Computed values

Compound & Space group & Case & Theory & Result \\
\hline
ZrFe4Ge2 & P42/mnm & - & DFT-PBEsol & second-order elastic constant C13 154.6 GPa; second-order elastic constant C33 302.6 GPa; second-order elastic constant C44 124.2 GPa; max. Γ phonon freq. (computed cell) 356.3 1/cm; highest spin moment of any atom 1.002 μB; VRH Poisson's ratio 0.300 \\
Mn5Si3-type pentatitanium trisilicide & - & Nb on the Ti site (15-fold site), Nb doping level: 10% & HSEsol & near-Fermi-level density of states (DOS, window half-width ≈ 0.4 eV) 0.453 states/eV per atom \\
GeHfO3 & R3m & Ta on the Hf site, sublattice concentration 1/9 & DFT-PBEsol & cell length a 5.767 Å; unit-cell parameter c 7.209 Å; mean distance between the dopant and its 6 nearest neighbours 2.055 Å; lattice volume change on a per-atom basis -0.763 % \\
Hf5TiN6 & P-6m2 & Nb on the Hf site (site 3 of 3), sublattice concentration 1/20 & SevenNet-0 (machine-learned potential) & energy of substitution 1.36 eV \\